First-principles data

amorphous InGaZnO4 (a-InGaZnO4), O atom (neighbours Ga at 1.86 Å (which has 3 O), Ga at 1.86 Å (4 O), In at 2.33 Å (5 O), Zn at 2.45 Å (5 O); 2.56 Å from the defect) at an O vacancy (charge +1; the missing O was bonded to 2 In and 1 Ga; nearest metals In at 1.7 Å, Ga at 1.9 Å, In at 2.3 Å, Ga at 3.7 Å and Ga at 3.7 Å); HSE06 on r2SCAN geometries (remark: a learned potential made the glass; this form is never the stable one in HSE06); s-channel spin population in the atom's projector augmented-wave sphere 0.006 electrons; p-orbital spin population in the atom's PAW sphere 0.043 electrons